{"formula": "IrO2", "sg": "P42/mnm, #136", "case": "C at a vacancy trap on the O sublattice, carbon with 3 Ir and 1 O in its coordination shell", "xc": "r2SCAN meta-GGA", "remark": "not checked against measurements", "binding energy of interstitial carbon to the vacancy excluding ZPE (positive for attraction) [eV]": 4.58, "E_bind(C_i–vacancy) incl. ZPE (attraction positive) [eV]": 4.60}